Simulation summary

Task: estimate the r2SCAN meta-GGA result for HfZr4N5 (Immm).
Answer: volume 12 Å³ per atom